Compound & System & Theory & Remark & C_Q(⁶⁷Zn) [MHz] \\
\hline
low-density amorphous structure of InGaZnO4 at 5.53 grams per cubic centimetre & Zn atom (bonded to 4 O; 3.82 Å from the defect) at an O vacancy (charge +2; the missing O was bonded to 2 In and 1 Ga; nearest metals In at 2.2 Å, Ga at 2.3 Å, In at 2.4 Å, In at 3.3 Å and Ga at 3.6 Å) & LAK on r²SCAN geometries & such values missed their lab check; a learned potential made the glass & 20.9 \\